DFT results

monoclinic NaMn(AsO₄)(CO₃) (P2₁) | DFT-HSE06 | theoretical least direct gap: 3.59 eV
cubic Co₅RhS₈ (F-43m) | DFT-r2SCAN | mean Bader charge (Co): 0.79 e | mean Bader charge (Rh): 0.43 e | mean Bader charge (S): -0.54 e
orthorhombic Mg₂RhIn₂ (Ibam) | DFT-r2SCAN | interband ε2 (3 eV): 8.9 | interband ε2 (5 eV): 3.5
YbOsB4 (Pbam) | DFT-r2SCAN | formation energy: -0.58 eV/atom
tetragonal La₂Au₃GaGe₄ (P-4m2) | DFT-r2SCAN | plasma frequency: 3.13 eV | rms Fermi velocity: 5.80 ×10⁵ m/s | resistivity times mean free path: 32.3 ×10⁻¹⁶ Ω m² | lowest plasma frequency: 2.38 eV | highest plasma frequency: 3.45 eV | resistivity times mean free path along best axis: 27.4 ×10⁻¹⁶ Ω m²
ZrTiSbAs (P-6m2) | DFT-r2SCAN | absorption of a small sphere in water (400 to 700 nm): 13 μm²/μm³ | absorption of a small sphere in water (700 to 1350 nm): 5.7 μm²/μm³
Ni2Pd3Pt2 (C2/m) | DFT-r2SCAN | nearest neighbours (Ni–Pt): 2.59 Å | nearest neighbours (Ni–Pd): 2.65 Å
monoclinic BaSr₅Bi₄ (C2/m) | r2SCAN+rVV10 | absorption of a small sphere in water (400 to 700 nm): 10 μm²/μm³ | absorption of a small sphere in water (700 to 1350 nm): 1.9 μm²/μm³